Simulation summary

(010)-oriented orthorhombic GaAl2P2As surface in Imm2, 3.9-Å-thick slab
functional: r2SCAN
E_vac − E_VBM: 5.9 eV

1T-HfS2 in P-3m1, sheet, 3 layers
functional: r²SCAN+rVV10
E_vac − E_VBM: 6.6 eV